Simulation summary

We ran vdW-DF-C09 on Cu2OSe [P-4m2] (under -1.6% of biaxial strain in the (001) plane (on the ordered crystal's own axes)) and found that its density of states within about 0.4 eV of the Fermi energy is 0.409 states/eV per atom.

We ran r2SCAN on a N_C center (site 2 of 3) in Ta₂Si₃C₅ [I4̄m2] (20% N-doped) and found that its density of states within about 0.4 eV of the Fermi energy is 0.451 states/eV per atom.

When SnSiGe2 [P3m1] (under +2% of biaxial strain in the (0001) plane) is calculated with LDA, the density of states within about 0.4 eV of the Fermi energy is 0.123 states/eV per atom.

We ran WC on a F_N center (next to 3 Nb and 3 Ta) in TaNb₃N₄ [P6̄m2] (sublattice concentration 1/16) and found that its density of states within about 0.4 eV of the Fermi energy is 0.261 states/eV per atom.

We ran PBE on theta-CuGa₂ (-0.75% biaxial strain in the (001) plane) and found that its density of states within about 0.4 eV of the Fermi energy is 0.267 states/eV per atom.

When Bi substituting for Ir in IrO2 [P42/mnm] (1 in 8) is calculated with PBEsol, the density of states within about 0.4 eV of the Fermi energy is 0.500 states/eV per atom.

We ran PBE on WMo2Re2S10 [Cm] and found that its density of states within about 0.4 eV of the Fermi energy is 0.208 states/eV per atom.

When W substituting for Hf in HfTiN2 [P4/mmm] (12.5% W) is calculated with LDA, the density of states within about 0.4 eV of the Fermi energy is 0.377 states/eV per atom.

We ran r2SCAN on a Cu_Ge center in Ti₂GeSi₃ [C2] (sublattice concentration 1/6) and found that its density of states within about 0.4 eV of the Fermi energy is 0.406 states/eV per atom.

We ran PBEsol on LaCo₂Ge [R3̄m] and found that its density of states within about 0.4 eV of the Fermi energy is 0.975 states/eV per atom.

We ran r2SCAN on a Cu_Ni center in TiCoNiSi₆ [Cm] (sublattice concentration 1/4) and found that its density of states within about 0.4 eV of the Fermi energy is 0.268 states/eV per atom.

When TiSeTe [P3̄m1] (+1% biaxial strain in the (0001) plane, indexed on the ordered cell) is calculated with optB88-vdW, the density of states within about 0.4 eV of the Fermi energy is 0.556 states/eV per atom.